Simulation summary

pristine surface of amorphous InGaZnO4, C atom (bonded to 2 F and C, and to O of the surface; one of 2 alike) of intact adsorbed hexafluorobutadiene, adsorption density 0.86 nm⁻² by HSE06 ΔSCF on r2SCAN+rVV10 geometries (remark: not checked against measurements; one small patch, and a learned potential made the glass; a bond of the surface opens) => C 1s core-electron binding energy shift (ΔCEBE) relative to C bound to 2 F and C in an isolated C4F6 molecule 0.23 eV
Ru(0001) slab with an ordered (2×2) overlayer of O adatoms in threefold hcp positions (¼ monolayer), C atom (bonded to 3 H and C; one of 2 alike) of intact adsorbed tricarbonyl(2,3-dimethylbutadiene)ruthenium, adsorption density 0.99 nm⁻² by PBEsol ΔSCF on r2SCAN+rVV10 geometries (remark: not checked against measurements; at best metastable, as a reacted form is lower; the hole is probably overscreened in this small cell) => core-level C 1s binding-energy shift (relative to C bonded to 3 H and C in gaseous Ru(dmbd)(CO)3, after adding the adsorbate-free surface's work function) -0.67 eV
α-cristobalite SiO2(101) slab with single (Q3) silanols at a coverage of 4.9 nm⁻², C atom (in a molecule with no bond to the surface; bonded to 3 H and Si; one of 3 alike) of intact adsorbed SiMe3(OEt), adsorption density 0.61 nm⁻² by HSE06 ΔSCF on r2SCAN+rVV10 geometries (remark: not checked against measurements) => core-level C 1s binding-energy shift (relative to C bonded to 3 H and Si in gaseous SiMe3(OEt)) -0.11 eV
Si3N4 (amorphous, 4.3 NH2 + 4.3 NH per nm²), C atom (bonded to 3 H and C; one of 2 alike) of intact adsorbed AlMe2(OiPr), adsorption density 0.86 nm⁻² by r2SCAN ΔSCF on r2SCAN+rVV10 geometries (remark: not checked against measurements; one small patch, and a learned potential made the glass; the surface is metastable, as it has a lower form) => C 1s core-level shift (CLS) referenced to the C atom with 3 H and one C as neighbors in an isolated AlMe2(OiPr) molecule -1.85 eV, initial-state part of the C 1s shift (relative to C bonded to 3 H and C in gaseous AlMe2(OiPr)) -0.83 eV, final-state (screening) part of the C 1s shift (relative to C bonded to 3 H and C in gaseous AlMe2(OiPr)) -1.02 eV
hydroxylated (-111) face of monoclinic-phase HfO2 bearing 2.3 terminal and 2.3 bridging OH groups per square nanometer, C atom (in C13H17HfO; bonded to 3 C and Hf; one of 2 alike) of the adsorbed product of the step O-H* + Hf(MeCp)2Me(OMe) → O-Hf(MeCp)2(OMe)* + CH4, adsorption density 0.76 nm⁻² by PBEsol ΔSCF on r2SCAN+rVV10 geometries (remark: not checked against measurements; the product may have lower forms) => core-level C 1s binding-energy shift (relative to C bonded to 3 C and Hf in gaseous Hf(MeCp)2Me(OMe)) -0.11 eV
cubic diamond (carbon), H_{i}–H_{i}, charge 0, atom: C with 1 H at 1.02 Å and 3 C at 1.50 Å, 1.0 Å from the defect by HSE06 ΔSCF on r2SCAN geometries (remark: such values missed their lab check; it made C-H's shift too negative) => E_B(C 1s) − E_B(C 1s, perfect crystal) -1.48 eV
Mo(110) with one threefold-site O atom per two top-layer Mo atoms (2×1 periodicity), C atom (in C6H8Ru; bonded to H, 2 C and Ru; one of 4 alike) of reacted (benzene)(1,3-cyclohexadiene)ruthenium (split into C6H8Ru (on Mo and O) and C6H6 (with no bond to the surface)), adsorption density 0.89 nm⁻² by RPBE ΔSCF on r2SCAN+rVV10 geometries (remark: not checked against measurements; other products may be lower) => core-level C 1s binding-energy shift (relative to C bonded to H, 2 C and Ru in gaseous Ru(C6H6)(chd), 1.42, 1.43 and 2.13 Å from its heavy neighbours, after adding the adsorbate-free surface's work function) -0.47 eV
hydroxylated (0001) surface of α-Al2O3 with a bridging OH density of 15.3 nm⁻², C atom (bonded to H and 2 C; one of 5 alike) of intact adsorbed MgCp2, adsorption density 0.73 nm⁻² by r2SCAN ΔSCF on r2SCAN+rVV10 geometries (remark: not checked against measurements; partly dissociated, with a bond stretched by over 18%) => C 1s core-level shift with respect to C bound to H, 2 C and Mg in gas-phase magnesocene -2.78 eV, initial-state part of the C 1s shift (relative to C bonded to H, 2 C and Mg in gaseous MgCp2) -1.77 eV, final-state (screening) part of the C 1s shift (relative to C bonded to H, 2 C and Mg in gaseous MgCp2) -1.01 eV